Simulation summary

monoclinic La4Bi2SbN2 (No. 12) was studied in r2SCAN+rVV10, where its bare plasma frequency ω_pl equals 2.32 eV, its √⟨v_F²⟩ equals 6.48 ×10⁵ m/s, its figure of merit ρ_0λ equals 59.6 ×10⁻¹⁶ Ω m², its minimum plasma energy ħω_p equals 0.24 eV, its largest intraband plasma frequency equals 3.96 eV and its ρ × λ (best axis) equals 20.5 ×10⁻¹⁶ Ω m².
Within DFT-HSE06, orthorhombic Ba2InGaS5 (No. 36) is found to have a computed E_g^dir of 2.68 eV and a computed SOC-corrected band gap of 2.66 eV.